wurtzite GaN with Zn on 8.33% of the cation sites and Ti on 8.33% of the cation sites, (0001) film at -2% biaxial strain, one quasi-random Ga40Zn4Ti4N48 cell, uniform polarization reversal through the layered hexagonal structure by HSE06 on r2SCAN+rVV10 geometries (remark: not checked against measurements) => switching barrier 578.3 meV per formula unit
vitreous WO3, reaction W-O + HF → W-F + H-O of one molecule with one W-O bond, at one 1.71 Å bond picked for a low transition state, with the attacked W bonded to 5 O, and the leaving O to 1 W by transition-state theory on r2SCAN+rVV10 (remark: not checked against measurements; a learned potential made the glass; its cells are open ones, with large voids; the search is unsure in glasses with a metal; rough, as the saddle's unstable mode wasn't resolved; the attacked bond doesn't fully break; a higher saddle may lie on the way; no tunnelling or back reaction) => log10 of the rate constant in s⁻¹ (once the molecule is beside the bond, 400 °C) 11.2, log10 of the rate per bond in s⁻¹ (in equilibrium with the gas at 1 bar, 400 °C) 8.7, log10 of the rate constant in s⁻¹ (once the molecule is beside the bond, 900 °C) 11.2, log10 of the rate per bond in s⁻¹ (in equilibrium with the gas at 1 bar, 900 °C) 7.2
Hf1 O4 Zr1 (Pc), (La(Zr) + Si(Hf)) complex, polar orthorhombic phase, Hf and Zr in alternate (001) planes, charge 0, spin 1/2, about C1 symmetry, nucleus: O with 1 Hf at 1.99 Å, 1 Zr at 2.05 Å and 1 O at 2.19 Å, with the most spin by PBEsol on HSE06 geometries (remark: a lower, rearranged state exists) => isotropic ¹⁷O hyperfine coupling a -25.3 MHz, axial ¹⁷O hyperfine coupling b (A∥ = a + 2b) -77.7 MHz, quadrupole coupling eQVzz/h of ¹⁷O -7.95 MHz, net spin on the atom (in its Voronoi cell) 0.500 electrons
O1 Zn1 (P6_3mc), substitutional Hg on the Zn site at a pure-screw threading dislocation (b = c), Burgers vector b = [0001], ξ ∥ [0001], most stable core structure found, defect spacing of 10.4 Å along the dislocation line by HSE06 on r2SCAN geometries (remark: the same calculation in r2SCAN missed its lab check in Si) => binding energy to the dislocation (positive if they attract, Fermi level 0.39 eV above the valence band) 1.53 eV, binding energy to the dislocation (positive if they attract, Fermi level 2.42 eV above the valence band) 1.23 eV